Calculated properties

RPBE on rescaled r²SCAN geometries gives an isolated 0.47 nm thick (10-10) slab of Ru (space group P63/mmc) (conduction along [1-210] at 300 K, 4 layers of atoms, each face ending in Ru and cut 0.78 Å above the layer beneath) (remark: not checked against measurements) a ballistic conductance per width (Fermi level shifted by -0.2 eV) of 9.53 G₀/nm, a ballistic conductance per width (Fermi level shifted by -0.1 eV) of 8.94 G₀/nm, a ballistic conductance per width (Fermi level shifted by +0.1 eV) of 8.70 G₀/nm and a ballistic conductance per width (Fermi level shifted by +0.2 eV) of 7.18 G₀/nm.
PBEsol on rescaled r²SCAN geometries gives a free-standing 2.99 nm thick (100) film of Nb (space group Im-3m) (18 atomic layers, 300 K, current along [001]) (remark: not checked against measurements) a ballistic conductance per width (Fermi level shifted by -0.2 eV) of 64.9 G₀/nm, a ballistic conductance per width (Fermi level shifted by -0.1 eV) of 59.7 G₀/nm, a ballistic conductance per width (Fermi level shifted by +0.1 eV) of 50.3 G₀/nm and a ballistic conductance per width (Fermi level shifted by +0.2 eV) of 43.2 G₀/nm.
DFT (PBEsol) gives an isolated 1.2 nm thick (111) slab of Co (space group Fm-3m) (6 monolayers, 300 K, transport along [1-21]) (remark: not checked against measurements) a ballistic conductance per width of 18.8 G₀/nm, a ballistic conductance per cross-sectional area of 1.21 ×10¹⁵ S/m², a ratio to the bulk's ballistic conductance per area of 0.723, a ratio to the bulk's conductivity (at the same constant relaxation time) of 0.826 and a share of the ballistic conductance in the majority spin channel of 41 %.
PBEsol + non-self-consistent spin-orbit coupling on rescaled r²SCAN geometries gives an isolated 0.84 nm thick (10-10) slab of MoP (space group P-6m2) (6 atomic layers thick, different top and bottom surfaces, ordered adsorption of N (9.7 atoms/nm²) on the P-terminated top only, conduction along [0001] at 300 K) (remark: not checked against measurements) a ballistic conductance per width of 6.73 G₀/nm, a ballistic conductance per cross-sectional area of 0.624 ×10¹⁵ S/m², a ratio to the bulk's ballistic conductance per area of 0.824, a ratio to the bulk's conductivity (at the same constant relaxation time) of 0.864 and a ratio to the clean film's ballistic conductance (along the same crystal direction) of 0.778.
RPBE on rescaled r²SCAN geometries gives a free-standing 0.61 nm thick (100) film of Al3Sc (space group Pm-3m) (3 atomic layers, both faces Al-terminated, with 6 Cl atoms/nm² adsorbed in an ordered layer on the top face, 300 K, current along [010]) (remark: not checked against measurements) a ballistic conductance per width (Fermi level shifted by -0.2 eV) of 5.47 G₀/nm, a ballistic conductance per width (Fermi level shifted by -0.1 eV) of 5.34 G₀/nm, a ballistic conductance per width (Fermi level shifted by +0.1 eV) of 4.92 G₀/nm and a ballistic conductance per width (Fermi level shifted by +0.2 eV) of 4.71 G₀/nm.
r2SCAN meta-GGA gives an isolated 0.78 nm thick (111) slab of RuAl (space group Pm-3m) (9 atomic layers thick, Al-terminated top and bottom, top side covered with 6.5 ordered F adatoms per nm², current in the [10-1] direction at 300 K) (remark: not checked against measurements) a ballistic conductance per width of 5.62 G₀/nm, a ballistic conductance per cross-sectional area of 0.562 ×10¹⁵ S/m², a ratio to the bulk's ballistic conductance per area of 0.413, a ratio to the bulk's conductivity (at the same constant relaxation time) of 0.233 and a ratio to the clean film's ballistic conductance (along the same crystal direction) of 1.13.
r2SCAN meta-GGA predicts that a free-standing 0.63 nm thick (110) film of RhAl (space group Pm-3m) (3 atomic layers, with 8 H atoms/nm² adsorbed in an ordered layer on the top face, 300 K, current along [1-10]) (remark: not checked against measurements) has a ballistic conductance per width of 5.03 G₀/nm, a ballistic conductance per cross-sectional area of 0.617 ×10¹⁵ S/m², a ratio to the bulk's ballistic conductance per area of 1.50, a ratio to the bulk's conductivity (at the same constant relaxation time) of 1.15 and a ratio to the clean film's ballistic conductance (along the same crystal direction) of 0.951.
PBEsol + non-self-consistent spin-orbit coupling on rescaled r²SCAN geometries predicts that an isolated 2.23 nm thick (110) slab of Mo (space group Im-3m) (10 monolayers, 300 K, transport along [1-1-1]) (remark: not checked against measurements) has a ballistic conductance per width of 37.6 G₀/nm, a ballistic conductance per cross-sectional area of 1.32 ×10¹⁵ S/m², a ratio to the bulk's ballistic conductance per area of 1.03 and a ratio to the bulk's conductivity (at the same constant relaxation time) of 0.872.